Formula	Space group	Case	Method	Remark	Substitutional energy [eV]
Mo<sub>4</sub>S<sub>2</sub>Se<sub>5</sub>Te	Pm, No. 6	substitutional vanadium impurity at the Mo site (next to 2 S, 3 Se and 1 Te), 1 in 16	MACE-MPA-0+D3(BJ) (machine-learned potential)	-	0.07
Cs₂HgSnTe₄	#121	mercury-site indium (In_Hg), 1 of 4 replaced	r2SCAN+D3(BJ)	doubtful	-0.42
Y<sub>5</sub>Pt<sub>2</sub>Ag	Fmmm, No. 69	substitutional Ir impurity at the Pt site, 1 in 8	OFR2	doubtful: it includes the strain energy of another functional's geometry	0.50
N<sub>5</sub>S<sub>5</sub>Cl	C2/c, No. 15	substitutional P impurity at the N site (site 1 of 3), 1 in 20	r2SCAN+D3(BJ)-ATM	-	-0.12
Sc<sub>4</sub>CSn<sub>2</sub>	I4/mmm, No. 139	substitutional Si impurity at the C site, 1 in 5	LDA	doubtful: it includes the strain energy of another functional's geometry	2.49
FeCo<sub>3</sub>Ni<sub>8</sub>	P-31m, No. 162	substitutional Au impurity at the Ni site (next to 3 Fe and 9 Ni), 1 in 24	r2SCAN	-	0.82
In3Ga3As4Sb2	Pm	Te substituting for As (site 4 of 4), 1 in 8	MACE-MPA-0 (machine-learned potential)	-	0.14
Ba<sub>5</sub>Ga<sub>5</sub>Si	P-6m2, No. 187	substitutional Sb impurity at the Si site, 1 in 4	HSE06	doubtful	-2.31
TiAl3-type Pd<sub>3</sub>In	-	substitutional Ca impurity at the Pd site (site 2 of 2), 1 in 24	r2SCAN	-	-0.25
beta-CuCNS	P6<sub>3</sub>mc, No. 186	substitutional I impurity at the S site, 1 in 8	BLYP	doubtful: it includes the strain energy of another functional's geometry	2.13
Cu2ZnSiS4	Pc	Pb substituting for Cu (site 2 of 2), 1 in 8	N12	doubtful: it includes the strain energy of another functional's geometry	2.61
Cu<sub>2</sub>AlTeSe<sub>2</sub>	Cm, No. 8	substitutional Cl impurity at the Te site, 1 in 6	r2SCAN	-	-1.16
hexagonal delafossite ScCuO<sub>2</sub>	-	substitutional Y impurity at the Sc site, 1 in 8	SOGGA	-	0.27
B1 SrO	-	substitutional Bi impurity at the Sr site, 1 in 16	TPSS	doubtful: it includes the strain energy of another functional's geometry	5.39
Cu<sub>9</sub>Sn<sub>2</sub>Sb	C2/m, No. 12	substitutional Ag impurity at the Cu site (site 1 of 4), 1 in 36	HSE06	-	0.24
CaPtF<sub>6</sub>	R-3, No. 148	substitutional Lu impurity at the Ca site, 1 in 4	r2SCAN+D3(BJ)-ATM	-	-0.78